DFT results

Experimentally, Mn3Ga (I4/mmm) has a saturation moment per atom of 0.26 μB (D022). tetragonal Mn3Ga was studied in r2SCAN meta-GGA, where its magnetic moment equals 0.5 μB per atom.